formula, space group, system, theory, result, observed
CdI2-type SiS2, P-3m1, -, LDA, reflectance at 589 nm 27.91 %; refractive index at 589 nm 3.239; extinction coefficient at 589 nm 0.054; refractive index at 193 nm 2.829; extinction coefficient at 193 nm 2.935; onset of strong absorption (10 per μm) 3.557 eV, -
beta-HgS, F-43m, +2.4% uniaxial strain along [110], r²SCAN, reflectance at 589 nm 26.38 %; refractive index at 589 nm 2.934; extinction coefficient at 589 nm 0.682; refractive index at 193 nm 1.822; extinction coefficient at 193 nm 1.432, "unstrained HgS (F-43m): refractive index 3.37 (at 589 nm, 4-coordinate polymorph)"
orthorhombic GaCoMgO4, "Imma, #74", -, PBEsol, reflectance at 589 nm 19.59 %; refractive index at 589 nm 2.437; extinction coefficient at 589 nm 0.556; refractive index at 193 nm 1.306; extinction coefficient at 193 nm 0.879, -
CsCl-type InPd, -, -, GAM, reflectance at 589 nm 47.62 %; refractive index at 589 nm 2.136; extinction coefficient at 589 nm 2.545; refractive index at 193 nm 1.328; extinction coefficient at 193 nm 2.093, -
monoclinic In3GaP3Bi, "Cm, #8", -, r²SCAN, reflectance at 589 nm 37.71 %; refractive index at 589 nm 3.884; extinction coefficient at 589 nm 1.044; refractive index at 193 nm 1.130; extinction coefficient at 193 nm 2.377, -
hexagonal GaNiV4C2, "P-6m2, #187", -, mBEEF, reflectance at 589 nm 55.48 %; refractive index at 589 nm 3.903; extinction coefficient at 589 nm 3.321; refractive index at 193 nm 1.837; extinction coefficient at 193 nm 2.531, -
tetragonal Al2Zn5, "I4/mmm, #139", at 2.5 GPa, r²SCAN, reflectance at 589 nm 67.22 %; refractive index at 589 nm 3.693; extinction coefficient at 589 nm 4.800; refractive index at 193 nm 0.205; extinction coefficient at 193 nm 2.043, -
CaAgSb, Pnma, -, optB88-vdW, reflectance at 589 nm 49.20 %; refractive index at 589 nm 4.662; extinction coefficient at 589 nm 2.157; refractive index at 193 nm 1.253; extinction coefficient at 193 nm 1.810, -